crystal, symmetry, case, functional, remark, result
TiN(001)/a-Al2O3/TiN(001) stack with 5.2 extra O atoms per nm², -, N atom (bonded to 4 Ti at 1.96 to 2.05 Å; 4.7 Å from the defect's centre; in the electrode's outer plane) at Al on Ti's site (2.0 Å into the amorphous Al2O3 from the electrode's outer plane) in a stack, PBEsol ΔSCF on r²SCAN geometries, "atoms' shifts narrowly missed their lab check; one small model of the interface; the stack has a lower, rebuilt form; includes a wider rearrangement of the stack; atoms move off their sites", "BE(N 1s) from the Fermi level after calibration against a single measured line 396.25 eV; N 1s BE shift vs. the mean BE inside the defect-free electrode -1.25 eV; N 1s initial-state shift with respect to the average binding energy in the electrode interior of the defect-free stack -1.26 eV; N 1s BE shift due to core-hole screening, relative to the mean line inside the electrode with the defect absent 0.01 eV"
MgZr2, R-3m, r2SCAN structure, r2SCAN, -, ballistic conductance per unit area across the (0001) plane 0.163 ×10¹⁵ S/m²; ballistic conductance per unit area across the (10-10) plane 0.441 ×10¹⁵ S/m²; ballistic conductance per unit area across the (11-20) plane 0.451 ×10¹⁵ S/m²; ballistic conductance per unit area across the (10-11) plane 0.438 ×10¹⁵ S/m²